First-principles data

When YAl7N8 (Cm, no. 8) is calculated with r²SCAN, the isochoric specific heat at 298 K is 0.652 J/(g K).